{"compound": "clean (2 × 1) Si(001) surface", "system": "band of the antisymmetric stretch of H bonded to Ge and Si (one mode per cell) at the reacting site after the step Ge2H6(g) → Ge2H5* + H* (at neighbouring atoms of two dimers in one row (bare Si and bare Si)), in-plane cell area of 2.4 nm²", "method": "r2SCAN+rVV10", "remark": "not checked against measurements; this method's intensities are noisy on Si and Ge, and weak ones by twofold or more; the product may have lower forms", "infrared intensity (per cell, field normal to the surface) [km/mol]": 210}
{"compound": "hydroxylated (101) face of α-cristobalite SiO2 with 4.9 OH nm⁻² present as single silanols", "system": "band of the Si-O stretch of OH bonded to Si (mixed with the bend of OH bonded to Si; motion of the slab's own bonds; 3 modes per cell) at the reacting site before the step O-H* + SiMe2(NMe2)2 → O-SiMe2(NMe2)* + HNMe2, in-plane cell area of 1.6 nm²", "method": "PBEsol", "remark": "not checked against measurements; rough, from few k-points", "infrared intensity (per cell, summed over both in-plane directions) [km/mol]": 470}
{"compound": "(OH + H)/Ge(100)-(2×1) with one pair on every dimer and all pairs oriented alike along the row", "system": "band of the C-C stretch of CH3 bonded to C (mixed with the N-C stretch of CH3 bonded to N; rock of CH3 bonded to C; the lower in wavenumber of 2 such; one mode per cell) at the reacting site after the step O-H* + Hf(NEtMe)4 → O-Hf(NEtMe)3* + HNEtMe, in-plane cell area of 1.3 nm²", "method": "r2SCAN+rVV10", "remark": "not checked against measurements; this method's intensities are noisy on Si and Ge, and weak ones by twofold or more; the product may have lower forms", "infrared intensity (per cell, field normal to the surface) [km/mol]": 4.8}
{"compound": "(0001) face of beta-Si3N4 carrying 6.0 NH2 sites and 6.0 NH sites per nm²", "system": "band of the bend of NH bonded to two Si (mixed with the antisymmetric Si-N stretch of NH bonded to two Si; the higher in wavenumber of 2 such; one mode per cell) at the reacting site after the step N-H* + MoF6 → N-MoF5* + HF, in-plane cell area of 1.5 nm²", "method": "r2SCAN+rVV10", "remark": "not checked against measurements; the product may have lower forms", "infrared intensity (per cell, field normal to the surface) [km/mol]": 16}